Calculated properties

Q: What does r2SCAN meta-GGA give for tetragonal CuYS₂ [P-4m2, #115]?
A: The electron effective mass is 0.32 m_0.

Task: estimate the rSCAN result for orthorhombic Y₂S₂Te [Immm, #71] (remark: doubtful: it includes the strain energy of another functional's geometry).
Answer: formation energy from the elements -2.2 eV/atom